Computed values

Calculations on the aqueous-phase reaction of OH⁻ with Si(OH)₃-SiH₃ (Si cluster model) that breaks the Si-Si bond (3 further explicit waters, etchant at 1 mol/L, associative path) with ωB97M-V/SMD//B3LYP-D4 (remark: this method missed its lab check) yield a G_rel of the reactant complex (RC) at 25 °C, with the infinitely separated reactants set to zero of -14.1 kJ/mol, a Gibbs free energy difference ΔG at 25 °C of transition state 1 (Si-O formation accompanied by H transfer) with respect to the sum of the isolated reactants of 31.3 kJ/mol, a free energy of intermediate 1 (adduct) at 25 °C with respect to the separated reactants of 12.2 kJ/mol, a ΔG_TS2 (Si-Si breaking, T = 25 °C, relative to the free reactants) of 14.7 kJ/mol, a Gibbs free energy of the second intermediate (bond cleaved, new group on the central atom) relative to the separated reactants at 25 °C of -25.1 kJ/mol and a ΔG‡ for H transfer via TS3 measured from the separated reactants at 25 °C of -19.0 kJ/mol.

With ωB97M-V//ωB97X-D3(BJ), we obtain for the gas-phase dissociation 4-MeC6H4NH2⁺ → C7H8N⁺ (SMILES Cc1ccc([NH])cc1) + H (parent molecule: 4-methylaniline) (remark: not checked against measurements) a dissociation energy D_0 of 4.09 eV.

With transition-state theory on optB88-vdW//r2SCAN+rVV10, we obtain for the reaction O-H* + Mo(NMe2)4 → O-Mo(NMe2)3* + HNMe2 (with further changes of bonds; Mo(NMe2)4 = tetrakis(dimethylamido)molybdenum) on amorphous Ta2O5 with 4.7 OH per nm² (1.27 nm² cell, gas at 10 Pa) (remark: r2SCAN+rVV10 missed its lab check on sticking probabilities; a spin crossing wasn't calculated; its electronic state is in doubt; one patch of a glass that a learned potential made; the path was followed in a higher electronic state; the slab has a lower form; with estimated vibrations) an Arrhenius activation energy at 250 °C, relative to the adsorbed state of 0.92 eV, a log10 of the first-order rate constant for reaction of the adsorbed species, in s⁻¹, at 250 °C of 10.2 and a log10 of the reaction probability per surface collision at 250 °C of -0.1.

With r2SCAN ΔSCF on r2SCAN+rVV10 geometries, we obtain for a Ru atom (in O3Ru; bonded to 3 O, and to 2 Ru of the surface) of the adsorbed product of the step RuO4 → RuO3* + O* on clean Ru(0001) (coverage 0.99 per nm²) (remark: its lab check passed, but had no case like this; the product may have lower forms; less sure for a transition metal in a compound) a Ru 3d5/2 core-level binding energy (CLBE, Fermi-level reference, aligned to one measured peak) of 281.64 eV, a binding energy offset of the ruthenium 3d5/2 photoemission peak from the substrate's own peak of 1.65 eV, an initial-state contribution to the Ru 3d5/2 core-level shift relative to the substrate peak of 1.55 eV and a final-state component of the Ru 3d5/2 CLS (referenced to the substrate line) of 0.10 eV.

Calculations on a free-standing (001) slab of polar orthorhombic (Pca21) HfO₂ with 6 cation layers (polar axis c, with 4 H2O taken up on each face per 26 Å² cell, faces named by its polarization as cut) with r2SCAN on r2SCAN+rVV10 geometries (remark: not checked against measurements; the film left that phase as it relaxed, and what it became depends on the search) yield a surface excess energy per unit area relative to the parent crystal and gaseous H₂O at 0 K, averaged over both sides of -0.989 J m-2 and an energy measured from the monoclinic (P21/c) bulk and a reservoir of free H₂O at 0 K of -208.0 meV per cation.

With LAK on r2SCAN geometries, we obtain for an O atom (bonded to 1 In, 1 Ga and 1 Zn; 3.37 Å from the defect) at an O vacancy (charge +2; the missing O was bonded to 2 Ga and 1 Zn; nearest metals Zn at 1.7 Å, Ga at 2.6 Å, Ga at 2.8 Å, Ga at 3.6 Å and Ga at 3.7 Å) in low-density amorphous InGaZnO₄ (5.24 g/cm³) (remark: such values missed their lab check; a learned potential made the glass; includes a lasting rearrangement of the glass) a ¹⁷O quadrupole coupling constant (C_Q) of 4.66 MHz.

With r2SCAN-D4//ωB97X-D3(BJ), we obtain for the gas-phase ion-pair formation e⁻ + IrCp(PH3) → Ir(PH3)⁺ + Cp⁻ + e⁻ (remark: not checked against measurements) a thermochemical reaction threshold ΔE(0 K) of 9.02 eV.

With transition-state theory on optB88-vdW//r2SCAN+rVV10, we obtain for the reaction O-H* + MoCl5 → O-MoCl4* + HCl at a full inhibitor layer of benzenethiol (bound by PhSH + OH* → C6H5S* + H2O; 2.7 per nm²), less one molecule per cell, on a-Al₂O₃ (7.2 OH/nm²) (1.11 nm² cell, gas at 10 Pa) (remark: not checked against measurements; one patch of a glass that a learned potential made; the slab has a lower form; with estimated vibrations) a log10 of the net rate per site in s⁻¹ at 250 °C, ignoring competing reactions of -1.0, a log10 of the net rate per site in s⁻¹ at 400 °C, ignoring competing reactions of -0.2 and a log10 of the net rate per site in s⁻¹ at 550 °C, ignoring competing reactions of -0.6.

With ωB97X-D3(BJ), we obtain for gaseous MoCl2(OMe)⁻ (quintet, anion of: dichloro(methoxo)molybdenum) a Hirshfeld charge on Mo of 0.31 e, a Hirshfeld charge on each Cl atom of -0.46 e, a methoxy group Hirshfeld charge q(OMe) of -0.42 e, a spin population (Hirshfeld) of the molybdenum atom of 3.57, an integrated spin density on each Cl atom (Hirshfeld partitioning) of 0.12 and a Hirshfeld spin population on the methoxy ligand of 0.16.

With hybrid DFT (HSE06), we obtain for a carbon–hydrogen defect pair (C(Si)–Hᵢ) in silicon-I (charge 0, spin 1/2, about C3v symmetry, nucleus: Si with 4 Si at 2.35 to 2.36 Å, 5.68 Å from the atom with the most spin, mean of 3 alike) (remark: the isotropic part lacks core polarization) a ²⁹Si principal hyperfine coupling constant (smallest in magnitude) of -21.7 MHz, a median-magnitude eigenvalue of A(²⁹Si) of -22.2 MHz and a largest-magnitude principal value of the ²⁹Si hyperfine tensor of -28.9 MHz.

With r2SCAN+rVV10, we obtain for antipolar HfO₂ (orthorhombic, Pbca, No. 61) with cation-site occupancies of 6.25% Y and 3.12% Si and a compensating O-site vacancy fraction of 1.56% (stress-free, one quasi-random Hf29Y2SiO63 cell) an ECN(Y) of 6.8, an average bond length of Y of 2.267 Å, an ECN(Hf) of 6.7, an average bond length of Hf of 2.128 Å, an ECN(Si) of 4.0 and an average bond length of Si of 1.689 Å.

Calculations on Ir on Pt's site in free-standing monolayer 1T-PtS2 with hybrid DFT (HSE06) (remark: such sites, shapes and spins missed their lab check) yield a N_↑ − N_↓ (q = -1) of 0.0 μB, a separation between the Ir atom and its closest neighbour, S, for q = -1 of 2.37 Å and a q_Bader(Ir), charge state -1 of 0.61 e.

Calculations on sulfur at the oxygen position (S(O)) in monoclinic gallium oxide (threefold (two octahedral Ga neighbors) O site, neutral, 1e20 defects/cm³) with PBEsol (partly with r2SCAN force constants) + T-matrix and Boltzmann transport (remark: the same calculation in r2SCAN missed its lab check; the longest shear waves are probably too slow) yield a ⟨τph-def⁻¹⟩ at 1 THz (mass difference only) of 0.0047 ns⁻¹.

Calculations on InTaS2 [P63/mmc] (r2SCAN structure) with HSE06 + Boltzmann transport with a constant mean free path (remark: the same calculation in r2SCAN missed its lab check; without dispersion, so weakly bound layers or chains may lie too far apart; so anisotropic that a polycrystal's value can lie far from the mean) yield an ordinary Hall coefficient R0 at 295 K in a weak field parallel to a (negative for electron-like carriers) of 4.37 ×10⁻¹⁰ m³/C, an ordinary Hall resistivity per unit field ρH/B at 295 K for weak B along c (negative for electron-like conduction) of -2.59 ×10⁻¹⁰ m³/C and an orientation-averaged normal Hall coefficient at 295 K (low field, negative for n-type conduction) of 2.05 ×10⁻¹⁰ m³/C.

Calculations on Pb on C's site in 3C-SiC [F-43m] with DD-RSH-CAM yield a maximum stable charge state, q_max of 3 e and a q_min (lowest stable charge state) of 0.00 e.

Calculations on interstitial Fe in alpha-quartz SiO2 [P3221] (charge +1, spin 3/2, about C2 symmetry, nucleus: Fe with 4 O at 2.11 Å, part of the defect and with the most spin) with hybrid DFT (HSE06) yield an integrated spin magnetization in the atom's Voronoi volume of 2.912 electrons, a site-projected net spin of s character (PAW sphere) of -0.004 electrons, a p-projected spin magnetization within the atom's PAW sphere of 0.018 electrons and a Nd↑ − Nd↓ in the atom's PAW sphere of 2.849 electrons.

Calculations on La- and Mo-codoped o-HfO₂ (Pca2₁), La at 12.5% and Mo at 6.25% of the cation sublattice (stress-free, one quasi-random Hf26La4Mo2O64 cell, uniform polarization reversal with oxygen crossing the cation planes, through Pbcm) with DFT-LDA (remark: not checked against measurements) yield a ferroelectric switching barrier of 156.8 meV per formula unit, an energy of the polarization-reversed state with respect to the starting state, for a fixed dopant arrangement of 2.6 meV per formula unit and a spontaneous polarization Ps (half the switched charge along c) of 73.9 μC/cm2.

With rev-vdW-DF2, we obtain for CHC(ads) on TiSi(210) (Si-term., b < c < a) a shortest C–Si bond length between adsorbate and surface of 1.78 Å, a shortest C–Ti bond length between adsorbate and surface of 2.17 Å, an internal C-C bond length of the adsorbate of 1.37 Å and a d(C–H) in the adsorbate of 1.10 Å.

With PBE0-D3(BJ) on r2SCAN+rVV10 geometries, we obtain for the reaction Si-O + HBr → Si-Br + H-O of one molecule with one Si-O bond in organosilicate glass (SiCOH) with 25% of its bridges as Si-CH₂-Si (Si₃₂C₁₆O₄₈H₃₂ model) (at one 1.62 Å bond picked as typical, with the attacked Si bonded to 4 O, and the leaving O to 2 Si at an angle of 136° to the bond) (remark: the same calculation in r2SCAN+rVV10 missed its lab check on reaction energies; the glass is a bond-switching model; the attacked bond doesn't fully break) a net reaction energy E_rxn (reference: molecule in vacuum and empty glass matrix, negative values favorable) of 1.13 eV.

Calculations on the Si-doped Σ7 (321)[1̄11] symmetric tilt grain boundary of fcc Rh (1.23 solute atoms per nm²) with RPBE (remark: the same calculation in r2SCAN missed its lab check) yield a ΔE_seg of the lowest-energy segregation site vs. the most stable bulk Rh site (negative = favourable) of -0.85 eV.

Calculations on an O atom (bonded to 1 In and 3 Zn at 1.90 to 2.15 Å) in non-crystalline In–Ga–Zn oxide with [In]:[Ga]:[Zn] = 1:3:6 (defect-free, quenched sample 4) with HSE06 on r2SCAN geometries (remark: such values missed their lab check; a learned potential made the glass) yield a ¹⁷O quadrupole coupling constant (C_Q) of -3.26 MHz.

With rev-vdW-DF2, we obtain for an ordered monolayer of the phosphonic acid C11H25O4P (R-PO(OH)2 → RPO3H* + ½ H2, R = 11-hydroxyundecyl) on clean W(110) (4.04 molecules per nm², 2 per cell) (remark: not checked against measurements) an average reaction energy per adsorbate (uncoated surface and gas as reference, negative = favourable) of -3.62 eV, a grafting energy per unit area from the vapour onto the ungrafted surface (negative = favourable) of -14.7 eV/nm² and a work function of the unfunctionalized surface of 5.12 eV.

With scalar-relativistic r2SCAN, we obtain for a two-atom system of uncharged Ga and Sn in free space (lowest electronic state found, relative to the separate atoms) (remark: not checked against measurements) a pair interaction energy at an interatomic distance of 0.3 Å of 9485.3 eV, a pair interaction energy at an interatomic distance of 0.35 Å of 6364.9 eV, a pair interaction energy at an interatomic distance of 0.4 Å of 4480.2 eV, a pair interaction energy at an interatomic distance of 0.45 Å of 3190.3 eV, a pair interaction energy at an interatomic distance of 0.5 Å of 2269.0 eV and a pair interaction energy at an interatomic distance of 0.6 Å of 1233.3 eV.

Calculations on Sc(C2H5)Br2 adsorbed on Al/Sc-terminated Al3Sc(111) with rev-vdW-DF2 yield a r_max(Sc–C), adsorbate-internal bonds of 2.70 Å and an internal C-C bond length of the adsorbate of 1.53 Å.